crystal & space group & system & theory & remark & net moment [μB/atom] \\
\hline
Pd$_3$FePt$_4$ & P4/mmm & - & DFT-r2SCAN & - & 0.69 \\
Hf$_6$MnAsP & P$\bar{6}$ & spins alternating (10-11) planes & DFT-PBEsol & doubtful & 0.00 \\